Within PET-OMAD-S (machine-learned potential), BaMg$_{6}$Zn$_{4}$ [P$\bar{6}$m2] is found to have a mean atomic volume of 21 Å³/atom.